Calculated properties

formula, symmetry, method, d_min(I–first shell) [angstrom], maximum distance from I to its first-shell neighbors [angstrom]
Rb2NaGaI4, P2/m, r2SCAN, 3.316, 3.668